r²SCAN+rVV10 predicts that a C atom (bonded to 3 H and N; one of 3 alike) of intact adsorbed NMe3 on bare Ir(111) (coverage 0.98 per nm²) has a smallest bond length d(C–H) of 1.09 angstrom, a max. C-H bond distance of 1.10 angstrom, a C–N bond length of 1.48 angstrom and a height h above the top non-H atom of the adsorbate-free slab of 2.9 angstrom.